Simulation summary

Crystal; System; Functional; Remark; Result
OH/H-terminated GaAs(110), with one OH per surface Ga and one H per surface As; reaction O-H* + InMe3 → O-InMe2* + CH4 (first ligand exchange), 1.35 nm² surface cell; transition-state theory on rev-vdW-DF2//r2SCAN+rVV10; r2SCAN+rVV10 missed its lab check on barriers; "log10 of the reaction rate per free site in s⁻¹ from the gas at 1 Torr and 100 °C 2.0; log10 of the reaction rate per free site in s⁻¹ from the gas at 1 Torr and 200 °C 1.2; log10 of the reaction rate per free site in s⁻¹ from the gas at 1 Torr and 300 °C 0.8; log10 of the reaction rate per free site in s⁻¹ from the gas at 1 Torr and 400 °C 0.5; lg(k/s⁻¹), adsorbed state → TS, at 100 °C 5.0; lg(k/s⁻¹), adsorbed state → TS, at 200 °C 6.7"
amorphous SiO2 with 4.1 F per nm²; "etch step (*O)SiF3 + FNO(g) → *ONO + SiF4(g) (FNO breaking the last Si-O back bond; once the site has reacted with 2 HF), at the Si that starts bonded to F at 1.56, F at 1.57, F at 1.57 and O at 1.60 Å, whose 1.60 Å bond breaks, 1.45 nm² cell"; transition-state theory on rev-vdW-DF2//r2SCAN+rVV10; "r2SCAN+rVV10 missed its lab check on barriers; a lower path may exist; one patch of a glass that a learned potential made; one site of one small amorphous model; the surface is metastable, as it has a lower form"; "log10 of the reaction rate per free site in s⁻¹ from the gas phase at 1 Torr and 25 °C -4.3; log10 of the reaction rate per free site in s⁻¹ from the gas phase at 1 Torr and 250 °C -2.4; log10 of the reaction rate per free site in s⁻¹ from the gas phase at 1 Torr and 600 °C -1.1; log₁₀[k(25 °C)/s⁻¹] for reaction from the adsorbed complex 0.3; log₁₀[k(250 °C)/s⁻¹] for reaction from the adsorbed complex 4.6; log₁₀[k(600 °C)/s⁻¹] for reaction from the adsorbed complex 6.9"
otherwise hydrogen-terminated Si(001)-2×1 surface; reaction GeH3SiH3(g) → GeH3* + SiH3* (dissociative adsorption) at the two atoms of one dimer (bare Si and bare Si), 2.36 nm² supercell; transition-state theory on HSE06-D3(BJ)//r2SCAN+rVV10 with a ωB97M-V cluster correction; "r2SCAN+rVV10 missed its lab check on barriers; a lower path may exist"; "log10 of the reaction rate per free site (s⁻¹) from the gas phase at 1 Torr and 400 °C -2.3; log10 of the reaction rate per free site (s⁻¹) from the gas phase at 1 Torr and 600 °C -1.3; log10 of the reaction rate per free site (s⁻¹) from the gas phase at 1 Torr and 800 °C -0.7; log10 of the reaction rate per free site (s⁻¹) from the gas phase at 1 Torr and 1000 °C -0.2; log10(kf/s⁻¹) at 400 °C starting from the adsorbed pre-reaction complex 4.4; log10(kf/s⁻¹) at 600 °C starting from the adsorbed pre-reaction complex 6.3"
otherwise H-covered 2×1 surface of 3C-SiC(001); reaction SiH2(g) + CH3* → CH2(SiH3)* (insertion in a surface bond) at a surface Si atom, co-adsorbed H on an adjacent Si, slab supercell with 1.52 nm² surface area per side; transition-state theory on RPBE//r2SCAN+rVV10; "not checked against measurements; a structure isn't fully relaxed"; "log10 of the reaction rate per free site in s⁻¹ from the gas at 1 Torr and 1100 °C -0.1; log10 of the reaction rate per free site in s⁻¹ from the gas at 1 Torr and 1350 °C 0.4; log10 of the reaction rate per free site in s⁻¹ from the gas at 1 Torr and 1600 °C 0.8"
monoclinic HfO₂(1̄11) bearing 2.3 terminal OH and 2.3 bridging OH per nm² (hydroxylated); reaction O-H* + ZnMe2 → O-ZnMe* + CH4 (first ligand exchange), 1.31 nm² supercell; transition-state theory on HSE06-D3(BJ)//r2SCAN+rVV10; "r2SCAN+rVV10 missed its lab check on barriers; the reference surface relaxed to a lower form"; "log10 of the reaction rate per free site (s⁻¹) from the gas phase at 1 Torr and 400 °C 4.3; log10(kf/s⁻¹) at 100 °C starting from the adsorbed pre-reaction complex 0.9; log10(kf/s⁻¹) at 200 °C starting from the adsorbed pre-reaction complex 3.6; log10(kf/s⁻¹) at 300 °C starting from the adsorbed pre-reaction complex 5.4; log10(kf/s⁻¹) at 400 °C starting from the adsorbed pre-reaction complex 6.6"
amorphous Si₃N₄ with F and NH surface densities of 4.3 and 4.3 nm⁻², respectively; "etch step (*N)2SiF2 + ClF3(g) → (*N)SiF3 + *N(ClF2) (ClF3 breaking the Si-N back bond; once the site has reacted with 1 HF), attack on the 1.72 Å bond of the Si with pre-reaction bonds to F (1.58, 1.58 Å) and N (1.72, 1.74 Å), in a cell of 1.16 nm²"; transition-state theory on rev-vdW-DF2//r2SCAN+rVV10; "r2SCAN+rVV10 missed its lab check on barriers; a lower path may exist; its edge-sharing tetrahedra may be unusually reactive; one patch of a glass that a learned potential made; one site of one small amorphous model; the surface is metastable, as it has a lower form"; "log10 of the reaction rate per free site in s⁻¹ from the gas phase at 1 Torr and 25 °C -0.2; log10 of the reaction rate per free site in s⁻¹ from the gas phase at 1 Torr and 250 °C 0.9; log10 of the reaction rate per free site in s⁻¹ from the gas phase at 1 Torr and 600 °C 1.8; log₁₀[k(25 °C)/s⁻¹] for reaction from the adsorbed complex 1.1; log₁₀[k(250 °C)/s⁻¹] for reaction from the adsorbed complex 6.5; log₁₀[k(600 °C)/s⁻¹] for reaction from the adsorbed complex 9.4"
hydrogen-terminated germanium (111) with one Ge-H bond per top-layer atom; etch step (*Ge)3GeCl + HCl(g) → (*Ge)2GeCl2 + *GeH (HCl breaking the Ge-Ge back bond), 1.25 nm² surface cell; transition-state theory on HSE06-D3(BJ)//r2SCAN+rVV10 with a ωB97M-V cluster correction; r2SCAN+rVV10 missed its lab check on barriers; "log10 of the reaction rate per free site in s⁻¹ from the gas phase at 1 Torr and 25 °C -31.5; log10 of the reaction rate per free site in s⁻¹ from the gas phase at 1 Torr and 250 °C -16.7; log10 of the reaction rate per free site in s⁻¹ from the gas phase at 1 Torr and 600 °C -8.7; log₁₀[k(25 °C)/s⁻¹] for reaction from the adsorbed complex -25.5; log₁₀[k(250 °C)/s⁻¹] for reaction from the adsorbed complex -9.4"